Calculated properties

## monoclinic hafnium dioxide [#14], hydrogen interstitial defect, total magnetization (μB): 0 for q = +1, 1 for q = 0, metastable minimum for q = 0
DFT-r2SCAN results
remark: one charge is never the lowest (negative U); one charge would lose its carrier to a band
mass-weighted displacement ΔQ between the charge states (+1/0): 1.93 amu^½ Å
largest displacement of an atom between the charge states (+1/0): 0.17 Å

## InGaZnO4 (indium gallium zinc oxide) [#10], complex formed by an oxygen vacancy and zinc-site aluminum, cation-ordered structure, O site coordinated by 3 In + 1 Zn (mean distance 2.12 Å), total magnetic moment 0 μB for q = +3 and 1 μB for q = +2
DFT-HSE06 results
remark: one charge is never the lowest (negative U); the pair isn't bound at some charges
mass-weighted displacement ΔQ between the charge states (+3/+2): 3.52 amu^½ Å
largest displacement of an atom between the charge states (+3/+2): 0.17 Å

## alpha-quartz silicon(IV) oxide, silicon-site copper, overall spin moment 2 μB when the defect charge is -1, 1 μB when it is -2
DFT-HSE06 results
mass-weighted displacement ΔQ between the charge states (-1/-2): 2.43 amu^½ Å
largest displacement of an atom between the charge states (-1/-2): 0.25 Å

## corundum (aluminium oxide), iridium interstitial defect, total magnetization (μB): 0 for q = +3, 1 for q = +2, metastable minimum for q = +3
DFT-HSE06 results
remark: the same atoms are lower as another defect
mass-weighted displacement ΔQ between the charge states (+3/+2): 1.83 amu^½ Å
largest displacement of an atom between the charge states (+3/+2): 0.22 Å

## 4H-carborundum [#186], silicon-site cadmium, h configuration on the Si sublattice, M(q = 0) = 2 μ_B, M(q = -1) = 1 μ_B
DFT-HSE06 results
mass-weighted displacement ΔQ between the charge states (0/-1): 0.87 amu^½ Å
largest displacement of an atom between the charge states (0/-1): 0.05 Å

## cubic indium sesquioxide, interstitial oxygen, overall spin moment 1 μB when the defect charge is +1, 0 μB when it is 0
HISS results
mass-weighted displacement ΔQ between the charge states (+1/0): 3.03 amu^½ Å
largest displacement of an atom between the charge states (+1/0): 0.31 Å

## monoclinic zirconium oxide, zirconium-site ruthenium, overall spin moment 1 μB when the defect charge is -1, 0 μB when it is -2
DD-r2SCAN results
mass-weighted displacement ΔQ between the charge states (-1/-2): 1.82 amu^½ Å
largest displacement of an atom between the charge states (-1/-2): 0.15 Å

## oxygen monovacancy in the near-interface region of nitrogen-incorporated SiO2 on the 4H-SiC polar faces, 1.5 Å inside amorphous SiO2 from interface 2 between nitrided SiO2 and the (000-1) C face of 4H-SiC, 2-fold Si-coordinated site
DFT-HSE06 results
remark: one site in one model; this method missed its lab check; includes rebonding
mass-weighted displacement ΔQ between the charge states (+2/0): 10.0 amu^½ Å

## diamond cubic Si [Fd-3m], Sb on Si's site next to interstitial Cl, net spin 1 μB at charge +1 and 0 μB at charge 0, in a metastable form at charge 0
DFT-r2SCAN results
remark: one charge is never the lowest (negative U); the pair isn't bound at some charges
mass-weighted displacement ΔQ between the charge states (+1/0): 7.05 amu^½ Å
largest displacement of an atom between the charge states (+1/0): 0.94 Å

## GaN (gallium mononitride), gallium-site potassium, overall spin moment 0 μB when the defect charge is +2, 1 μB when it is +1
DFT-r2SCAN results
remark: the spin is unsure; may be a broken-symmetry spin state; one charge would lose its carrier to a band
mass-weighted displacement ΔQ between the charge states (+2/+1): 1.82 amu^½ Å
largest displacement of an atom between the charge states (+2/+1): 0.14 Å

## β-trisilicon tetranitride, silicon-site tin, overall spin moment 0 μB when the defect charge is 0, 1 μB when it is -1
DD-r2SCAN results
remark: one charge is never the lowest (negative U)
mass-weighted displacement ΔQ between the charge states (0/-1): 4.68 amu^½ Å
largest displacement of an atom between the charge states (0/-1): 0.36 Å

## Ge (germanium), complex formed by a vacancy and a carbon substitutional, overall spin moment 2 μB when the defect charge is -2, 1 μB when it is -3
DFT-HSE06 results
remark: the spin is unsure; less sure for a partly filled level; depends on the cell's size
mass-weighted displacement ΔQ between the charge states (-2/-3): 1.73 amu^½ Å
largest displacement of an atom between the charge states (-2/-3): 0.07 Å

## zinc-blende SiGe, silicon-site sulfur, ordered-alloy cell, N↑ − N↓ equivalent to 0 μB with defect charge +2 and 1 μB with defect charge +1
DFT-HSE06 results
mass-weighted displacement ΔQ between the charge states (+2/+1): 0.60 amu^½ Å
largest displacement of an atom between the charge states (+2/+1): 0.02 Å

## near-interface oxygen vacancy in a-Al2O3/a-InGaZn4O7, distance to interface 2 = 2.1 Å, in a-Al2O3, Al coordination number 3
DFT-HSE06 results
remark: one site in one model; one charge is only metastable; a nearby site is lower; a lower state of another sort isn't counted; not converged with the cell's size; a lower structure may be missing; this method missed its lab check; includes rebonding
mass-weighted displacement ΔQ between the charge states (+2/0): 15.7 amu^½ Å